DFT results

| compound | method | remark | diffusion barrier of the Al vacancy along [1-10] [eV] | diffusion barrier of the Al vacancy along [22-1] [eV] | self-interstitial migration barrier along [1-10] (Al) [eV] | self-interstitial migration barrier along [22-1] (Al) [eV] |
|---|---|---|---|---|---|---|
| GB self-diffusion in fcc-Al along the Σ9(114)[1-10] STGB | RPBE | the same calculation in r2SCAN missed its lab check | 0.23 | 0.56 | 0.00 | 1.99 |